First-principles data

[DFT (PBEsol)] Mo2Pt4NiSi5 (Pm), Ge_Si center (site 5 of 5), 1/10 substitution: DOS within ~0.4 eV of E_F = 0.467 states/eV per atom
[DFT-LDA] Ti2SiGe (Pmma), Sb_Si center, 12.5% Sb-doped: DOS within ~0.4 eV of E_F = 0.703 states/eV per atom
[r2SCAN meta-GGA] SbNbS4 (P-6m2), W_Nb center, 1/4 substitution: DOS within ~0.4 eV of E_F = 0.444 states/eV per atom
[DFT-LDA] NbC (F-43m): DOS within ~0.4 eV of E_F = 0.514 states/eV per atom
[RPBE] TaWMoP3 (Pm): DOS within ~0.4 eV of E_F = 0.402 states/eV per atom
[DFT (PBEsol)] NbVN2 (P-6m2): DOS within ~0.4 eV of E_F = 0.219 states/eV per atom
[GFN1-xTB (tight binding)] Si4Ge3C (P-43m), Al_Si center, 1/16 substitution: DOS within ~0.4 eV of E_F = 0.253 states/eV per atom
[r2SCAN meta-GGA] B2 NiMn, Pt_Ni center, 1/16 substitution: DOS within ~0.4 eV of E_F = 0.519 states/eV per atom, spin polarisation in the vicinity of the Fermi level = -40.30 %, cell spin magnetic moment = 74.95 μB, maximum atom-resolved spin moment = 3.709 μB
[DFT (PBEsol)] GaBBi2 (P3m1), neutral V_B center, calculated in a cell of 36 atoms: DOS within ~0.4 eV of E_F = 0.240 states/eV per atom
[DFT (PBEsol)] ScCd3 (P63/mmc), neutral V_Sc center, calculated in a cell of 24 atoms: DOS within ~0.4 eV of E_F = 0.584 states/eV per atom
[r2SCAN meta-GGA] NbSi2C3 (P3m1), B_C center (next to 1 Nb and 3 Si), 1/12 substitution: DOS within ~0.4 eV of E_F = 0.306 states/eV per atom
[DFT-LDA] TiMoSe4 (P-6m2), Sc_Mo center, 1/4 substitution: DOS within ~0.4 eV of E_F = 0.568 states/eV per atom
[PBE+D3(BJ)] face-centered cubic Au, Ga_Au center, 6.25% Ga-doped (remark: doubtful: the k-mesh, or the interpolation on it, may be too coarse): DOS within ~0.4 eV of E_F = 0.295 states/eV per atom
[DFT-LDA] LiRuGa4 (P4/mmm), neutral V_Li center, calculated in a cell of 24 atoms: DOS within ~0.4 eV of E_F = 0.391 states/eV per atom
[DFT (PBEsol)] Bi2O2Te (Fmmm): DOS within ~0.4 eV of E_F = 0.054 states/eV per atom, ω_max(Γ) of the simulation cell = 433.0 cm^-1
[r2SCAN meta-GGA] Al4As3N (Pm-3m) (remark: doubtful): DOS within ~0.4 eV of E_F = 0.244 states/eV per atom
[DFT (PBEsol)] TiNbC2 (R-3m): DOS within ~0.4 eV of E_F = 0.311 states/eV per atom
[DFT (PBEsol)] cubic perovskite LaTiO3: DOS within ~0.4 eV of E_F = 0.411 states/eV per atom
[AM05] WMo3N4 (P-6m2), O_N center (next to 3 Mo and 3 W), 1/16 substitution: DOS within ~0.4 eV of E_F = 0.425 states/eV per atom
[optB88-vdW] InGaAsSb (R3m), Mg_In center, 1/7 substitution (remark: doubtful): DOS within ~0.4 eV of E_F = 0.161 states/eV per atom
[DFT (PBEsol)] HfTa4C5 (C2/m): DOS within ~0.4 eV of E_F = 0.284 states/eV per atom
[DFT (PBEsol)] NiCu2Zn (P4/mmm), -1.6% biaxial strain in the (001) plane: DOS within ~0.4 eV of E_F = 0.296 states/eV per atom
[DFT-LDA] PtNiCu6 (P4/mmm), Ga substituting for Ni, 1 in 4: DOS within ~0.4 eV of E_F = 0.385 states/eV per atom
[revPBE] hexagonal Pd2Ge (P-62m): DOS within ~0.4 eV of E_F = 0.228 states/eV per atom